Calculated properties

| Crystal | Case | Theory | Remark | Result |
|---|---|---|---|---|
| amorphous SiO2 surface with 1.4 free OH/nm² | etch step (*O)2SiF2 + HF(g) + NH3(g) → (*O)SiF3 + *OH + NH3(g) (HF breaking the Si-O back bond, with NH3 as the proton's relay; once the site has reacted with 1 HF), attack on the 1.60 Å bond of the Si with pre-reaction bonds to F (1.58, 1.58 Å) and O (1.59, 1.60 Å), in a cell of 1.45 nm² | r²SCAN+rVV10 | not checked against measurements; a better way to the gas may need less; one patch of a glass that a learned potential made; one site of one small amorphous model; the surface is metastable, as it has a lower form | desorption energy of the gas-phase product 0.70 eV |
| β-Si3N4(0001) with 6.0 Si-H and 6.0 NH per nm² | etch step (*N)2(*NH)SiH + HF(g) + HF(g) → (*N)(*NH)SiHF + *NH + HF(g) (HF breaking the Si-N back bond (to *N), with a second HF as the proton's relay), simulation box with 1.50 nm² in-plane area | HSE06-D3(BJ)//r²SCAN+rVV10 with a ωB97M-V cluster correction | not checked against measurements; a better way to the gas may need less | desorption energy of the gas-phase product 0.35 eV |
| H-terminated Si(100)-(2×1) (one H per dimer atom) | etch step (*Si)2(*SiH)SiH + Br(g) → (*Si)2(*SiH)Si• + HBr(g) (Br• taking H), simulation box with 1.18 nm² in-plane area | HSE06-D3(BJ)//r²SCAN+rVV10 | not checked against measurements; the product is barely a minimum | desorption energy of the gas-phase product 0.34 eV |
| Si0.5Ge0.5(100)-2×1 capped with one Cl per dimer atom | etch step (*Si)GeCl3 + Cl(g) → *Si• + GeCl4(g) (Cl• breaking the last Ge-Si back bond, from the Ge side; once the site has reacted with 2 Cl2), 1.22 nm² cell, Ge site starting with 2.17, 2.18 and 2.19 Å bonds to Cl and one 2.53 Å bond to Si | r²SCAN+rVV10 | not checked against measurements; includes the strain of a crowded layer; one random arrangement of the alloy | desorption energy (E_des) of the gas-phase product 0.34 eV |